At the PBEsol+U level, h⁺ in In2O3 (corundum) at 0% and −3% strain shows a self-trapping energy of 0.802 eV, a migration barrier of 0.415 eV and an optical depth of the trap of 2.11 eV. According to HSE with exact exchange tuned to Koopmans' condition for each design, h⁺ in Al2O3 (corundum) at 0% and −2% strain has a self-trapping energy of 0.634 eV, a migration barrier of 0.118 eV, an optical depth of the trap of 2.45 eV and an energy retained after loss of the hole of 0.000 eV. According to PBEsol with a tuned U, h⁺ in Ga2O3 (corundum) at +1% and +1% strain has a self-trapping energy of 0.640 eV, a migration barrier of 0.423 eV and an optical depth of the trap of 2.31 eV.